Simulation summary

Within r2SCAN with semicore states, an O atom (bonded to 1 Ga and 2 Zn at 1.83 to 1.92 Å) in a-InGaZnO (In:Ga:Zn = 4:2:3) (pristine, quenched model 6) (remark: such values missed their lab check; a learned potential made the glass) is found to have a quadrupole coupling C_Q of ¹⁷O of 3.59 MHz.
Within r2SCAN, an O atom (bonded to 4 In; 3.24 Å from the defect) at an O vacancy holding one H (charge +1; as H on metal; the missing O was bonded to 3 In; nearest metals In at 1.9 Å, In at 2.0 Å, In at 2.9 Å, In at 3.6 Å and In at 3.7 Å) in non-crystalline In2O3 (remark: such values missed their lab check; a learned potential made the glass; the sign means little, as η is near 1) is found to have a quadrupole coupling C_Q of ¹⁷O of 1.30 MHz and a field-gradient asymmetry η of 0.94.
An O atom (bonded to 2 Ga and 1 Zn at 1.82 to 1.94 Å) in amorphous InGaZnO4 with a low mass density of 5.24 g cm⁻³ (pristine, quenched model 7) was studied in LAK on r2SCAN geometries (remark: such values missed their lab check; a learned potential made the glass), where its quadrupole coupling C_Q of ¹⁷O equals 4.82 MHz.
Within HSE06 on r2SCAN geometries, an O atom (bonded to 1 In, 1 Ga and 2 Zn at 1.83 to 2.52 Å) in a-InGaZnO (In:Ga:Zn = 3:1:2) (pristine, quenched model 4) (remark: such values missed their lab check; a learned potential made the glass) is found to have a quadrupole coupling C_Q of ¹⁷O of 2.69 MHz.
Within HSE06 on r2SCAN geometries, an O atom (neighbours Zn at 2.02 Å (which has 5 O), Zn at 2.13 Å (5 O), In at 2.17 Å (5 O), In at 2.19 Å (5 O); 2.45 Å from the defect) at an O vacancy (charge 0; the missing O was bonded to 2 In and 3 Zn; nearest metals Zn at 2.0 Å, In at 2.0 Å, Zn at 2.1 Å, In at 2.2 Å and Zn at 2.5 Å) in amorphous indium zinc oxide with an atomic In:Zn ratio of 1:2 (remark: such values missed their lab check; a learned potential made the glass; it may ionize in a larger cell; the sign means little, as η is near 1) is found to have a quadrupole coupling C_Q of ¹⁷O of -1.62 MHz and a field-gradient asymmetry η of 0.96.
An O atom (bonded to 2 In and 2 Zn at 1.94 to 2.40 Å) in a-InGaZnO (In:Ga:Zn = 5:1:3) (pristine, quenched model 3) was studied in LAK on r2SCAN geometries (remark: such values missed their lab check; a learned potential made the glass), where its quadrupole coupling C_Q of ¹⁷O equals -1.43 MHz.
An O atom (bonded to 2 In and 1 Ga; 3.15 Å from the defect) at an O vacancy (charge +2; the missing O was bonded to 2 In, 1 Ga and 1 Zn; nearest metals Zn at 2.0 Å, Ga at 2.4 Å, In at 2.4 Å, In at 2.4 Å and Zn at 3.2 Å) in amorphous In-Ga-Zn oxide (In:Ga:Zn = 2:1:2) was studied in HSE06 on r2SCAN geometries (remark: such values missed their lab check; a learned potential made the glass; includes a lasting rearrangement of the glass), where its quadrupole coupling C_Q of ¹⁷O equals 5.57 MHz.
Within LAK on r2SCAN geometries, an O atom (bonded to 2 In and 2 Zn; 3.03 Å from the defect) at an O vacancy (charge 0; the missing O was bonded to 2 In and 1 Ga; nearest metals Ga at 1.6 Å, In at 1.9 Å, In at 2.6 Å, Zn at 2.7 Å and Zn at 2.9 Å) in amorphous In-Ga-Zn oxide (In:Ga:Zn = 2:1:1) (remark: such values missed their lab check; a learned potential made the glass) is found to have a quadrupole coupling C_Q of ¹⁷O of 1.81 MHz.
Within HSE06 on r2SCAN geometries, an O atom (bonded to 3 Ga and 1 Zn; 2.67 Å from the defect) at interstitial H (charge +1; as a hydroxyl; nearest metals Ga at 2.3 Å, Zn at 2.5 Å, Ga at 2.5 Å, Ga at 2.5 Å and Zn at 2.8 Å) in a-InGaZnO (In:Ga:Zn = 1:4:1) (remark: such values missed their lab check; a learned potential made the glass) is found to have a quadrupole coupling C_Q of ¹⁷O of 2.20 MHz.
An O atom (bonded to 1 Ga and 2 Zn; 3.64 Å from the defect) at an O vacancy (charge 0; the missing O was bonded to 1 In, 2 Ga and 1 Zn; nearest metals In at 1.4 Å, Ga at 1.8 Å, Zn at 2.5 Å, Ga at 2.5 Å and Ga at 3.5 Å) in a-InGaZnO (In:Ga:Zn = 1:2:1) was studied in HSE06 on r2SCAN geometries (remark: such values missed their lab check; a learned potential made the glass), where its quadrupole coupling C_Q of ¹⁷O equals 5.76 MHz.
Within LAK on r2SCAN geometries, an O atom (bonded to 1 Ga and 2 Zn; 2.97 Å from the defect) at interstitial H (charge -1; as a hydroxyl; nearest metals Ga at 2.3 Å, Zn at 2.4 Å, Zn at 2.5 Å, Ga at 2.6 Å and In at 2.8 Å) in a-InGaZnO (In:Ga:Zn = 1:1:2) (remark: such values missed their lab check; a learned potential made the glass; metals trap two of the electrons, and in HSE06 such forms are almost never as stable as charge +1; includes a lasting rearrangement of the glass) is found to have a quadrupole coupling C_Q of ¹⁷O of 4.69 MHz.
An O atom (bonded to 4 In; 2.82 Å from the defect) at an O vacancy holding one H (charge -1; as H on metal; the missing O was bonded to 3 In; nearest metals In at 1.5 Å, In at 2.1 Å, In at 2.4 Å, Zn at 2.4 Å and In at 3.6 Å) in amorphous indium zinc oxide with an atomic In:Zn ratio of 2:1 was studied in HSE06 on r2SCAN geometries (remark: such values missed their lab check; a learned potential made the glass; it may ionize in a larger cell; metals trap two of the electrons, and in HSE06 such forms are almost never as stable as charge +1; includes a lasting rearrangement of the glass), where its quadrupole coupling C_Q of ¹⁷O equals 1.87 MHz.
An O atom (bonded to 4 In; to 3 In without the defect; 2.56 Å from the defect) at an O vacancy holding two H (charge 0; as two H on metals; the missing O was bonded to 3 In; nearest metals In at 2.0 Å, In at 2.1 Å, In at 2.3 Å, In at 2.8 Å and In at 3.3 Å) in amorphous indium zinc oxide with an atomic In:Zn ratio of 5:1 was studied in HSE06 on r2SCAN geometries (remark: such values missed their lab check; a learned potential made the glass), where its quadrupole coupling C_Q of ¹⁷O equals 3.03 MHz.
Within r2SCAN, an O atom (bonded to 1 In and 3 Zn; 3.12 Å from the defect) at an O vacancy holding one H (charge +1; as H on metal; the missing O was bonded to 1 In and 3 Zn; nearest metals Zn at 1.9 Å, Zn at 1.9 Å, Zn at 2.5 Å, In at 2.7 Å and In at 3.3 Å) in amorphous indium zinc oxide with an atomic In:Zn ratio of 1:3 (remark: such values missed their lab check; a learned potential made the glass; the structure isn't a minimum in HSE06) is found to have a quadrupole coupling C_Q of ¹⁷O of 1.79 MHz and a field-gradient asymmetry η of 0.86.
An O atom (bonded to 2 Ga and 1 Zn; 3.17 Å from the defect) at an O vacancy holding one H (charge +1; as H on metal; the missing O was bonded to 2 Ga and 1 Zn; nearest metals Ga at 1.9 Å, Zn at 1.9 Å, Ga at 2.4 Å, Ga at 3.7 Å and Zn at 3.9 Å) in amorphous In-Ga-Zn oxide (In:Ga:Zn = 1:3:2) was studied in LAK on r2SCAN geometries (remark: such values missed their lab check; a learned potential made the glass), where its quadrupole coupling C_Q of ¹⁷O equals 4.38 MHz.
An O atom (bonded to 3 In; 3.20 Å from the defect) at an O vacancy (charge +2; the missing O was bonded to 3 In; nearest metals In at 2.1 Å, In at 2.3 Å, In at 2.5 Å, In at 2.9 Å and In at 3.4 Å) in a-InGaZnO (In:Ga:Zn = 10:1:1) was studied in HSE06 on r2SCAN geometries (remark: such values missed their lab check; a learned potential made the glass), where its quadrupole coupling C_Q of ¹⁷O equals 6.09 MHz.